Calculated properties

| formula | space group | system | theory | remark | γ_surf [J m-2] |
|---|---|---|---|---|---|
| magnesium mercury fluoride (MgHgF4) | P2_1/c | (010) facet | r²SCAN | - | 0.64 |
| (110) gamma-nitrogen surface | - | - | r2SCAN+rVV10 | - | 0.05 |
| (10-2) AlCa2PN4 surface | P2_1/m | - | r²SCAN | - | 1.41 |
| (311) C15 Ni2Sc surface | - | without spin polarization | r²SCAN | - | 2.06 |
| černýite (copper cadmium tin sulfide) | - | (001) facet | r²SCAN | may be polar | 1.02 |
| indium aluminum fluoride (InAl2F9) | P-3c1 | (01-12) facet | r²SCAN | - | 0.94 |
| magnesium zinc phosphide (Mg2ZnP2) | P3m1 | (11-20) facet | r²SCAN | - | 0.88 |
| spiroffite (Mn2Te3O8) | - | (100) facet | r2SCAN+U | - | 0.45 |
| HfZn2Ga | P4/mmm | (112) surface | r2SCAN+rVV10 | - | 2.05 |
| Ta-Al compound TaAl5 | P6_322 | (30-34) facet | r2SCAN+rVV10 | - | 1.75 |
| scandium zirconium oxide (Sc2Zr5O13) | P1 | (111) facet | r²SCAN | - | 1.10 |
| CdIn2GeAs4 | I-42m | (102) surface | r2SCAN+rVV10 | - | 0.70 |
| (120) bismuth tungstate surface | Aea2 | - | r²SCAN | perhaps lowered by a distortion | 0.68 |
| MoMn2B4 | Immm | (112) surface | r²SCAN | - | 1.98 |
| (130) SnZnCu2Te2Se2 surface | C2 | - | r2SCAN+rVV10 | - | 0.51 |
| Ti2NbBi | P42/mmc | (100) surface | r²SCAN | - | 1.53 |
| YPtSb | F-43m | (110) surface | r²SCAN | - | 1.24 |
| titanium rhodium arsenide (TiRhAs) | Pnma | (210) facet | GGA-PBEsol | - | 1.64 |
| (11-1) SnHgCu2Te2Se2 surface | C2 | - | r2SCAN+rVV10 | - | 0.48 |
| lithium tin selenide (Li3Sn4Se8) | R-3m | (20-25) facet | r2SCAN+rVV10 | - | 0.43 |
| zirconium thallium oxide (Zr3TlO) | Cmcm | (131) facet | r²SCAN | - | 1.52 |
| Ba3(BO3)P | P63/mmc | (10-12) surface | r2SCAN+rVV10 | may be polar | 1.06 |
| SrAg4Cd | P-6m2 | (20-21) surface | r²SCAN | - | 0.80 |
| K2WO4 | C2/m | (20-1) surface | r²SCAN | - | 0.25 |